WNi3 (P63/mmc), (0001)-oriented surface, film thickness 8.4 Å | r2SCAN | work function: 5.20 eV
AlNbO4 (P2/c), point defect Nb_Al^×, simulation box of 48 atoms | HSE06 | calculated largest energy gap near the Fermi level: 3.711 eV | calculated highest occupied to lowest unoccupied eigenvalue gap: 0.947 eV | net spin magnetization integrated over the cell: 2 μB | maximum site-projected spin moment: 0.703 μB
HgZn4SeTe4 (Cm) | PET-MAD-S 1.6 (machine-learned potential) | bulk modulus K: 47 GPa
Fe4Co3 (I4/mmm) | PBEsol | V/N: 11.0 Å³ per atom